DFT results

Task: estimate the ωB97M-V/C-PCM//B3LYP-D4 result for the aqueous cleavage of the Si-O bond of the silicon oxynitride cluster model Si(NH2)2(OH)-OSiH3 by HF with H3PO4 (3 extra explicit H2O, [preassociated etchant] = 1 M, associative mechanism) (remark: this method missed its lab check).
Answer: G_rel of the 4th intermediate (adduct, 25 °C, separated reactants as reference) -66.3 kJ/mol, G(fifth intermediate, adduct) − G(separated reactants) at 25 °C -54.1 kJ/mol, ΔG(TS6, Si–O cleavage) vs. separated reactants at 25 °C -26.6 kJ/mol and Gibbs energy ΔG of the post-reactive complex relative to the reactants at infinite separation (25 °C) -68.0 kJ/mol

Q: What does ωB97M-V/C-PCM//B3LYP-D4 give for the aqueous reaction of water with the SiO2 model cluster Si(OSiH3)2F-OSiH3 that breaks the Si–O bond (extra explicit H2O: 3, medium: pure water, mechanism: associative) (remark: this method missed its lab check)?
A: The G_rel of the 4th intermediate (adduct, 25 °C, separated reactants as reference) is 55.5 kJ/mol.